Calculated properties

## initially bare Ge(100), with buckled dimers (p(2×2)), after adsorbing 4.7 H per nm², 1.28 nm² cell
r2SCAN+rVV10 results
remark: from a provisional projection
pre-modification mean ICOHP of the Ge-Ge back bonds that survive, at surface Ge that becomes bonded to 1 added H: -4.86 eV
ICOHP_avg,after of retained Ge–Ge back bonds for surface Ge coordinated by 1 added H: -5.06 eV

## Rh vacancy on Si-terminated B20 RhSi(110), lowest-energy termination, no surface reconstruction
DFT (r2SCAN) results
remark: not checked against measurements; a lower path may exist
hop-rate prefactor across [001] (Vineyard, harmonic approximation): 140 THz
imaginary frequency at the top of the migration barrier across [001], given as a positive number: 2.5 THz

## formation of Ta(NH2)* and HF* from Ta(NH2)F* and H* on the nitrogen-terminated (10-11) facet of ε-TaN
r2SCAN+rVV10//rev-vdW-DF2 results
remark: the same calculation in rev-vdW-DF2 missed its lab check; freeing the products takes more than this barrier; a much lower path may exist; a reactant or product has no intact minimum
Ea relative to separately adsorbed reactants: 3.58 eV

## Y3Os8B6 (Fmmm), r2SCAN structure, axes a < b < c
hybrid DFT (HSE06) results
ρ₀λ product along a (constant mean free path approximation): 16.0 ×10⁻¹⁶ Ω m²
ρ₀λ product along b (constant mean free path approximation): 21.8 ×10⁻¹⁶ Ω m²
c-axis ρ₀λ figure of merit in the constant-mean-free-path approximation: 17.4 ×10⁻¹⁶ Ω m²
resistivity times electron mean free path (same λ for all states, from the directional mean of the conductivity): 18.1 ×10⁻¹⁶ Ω m²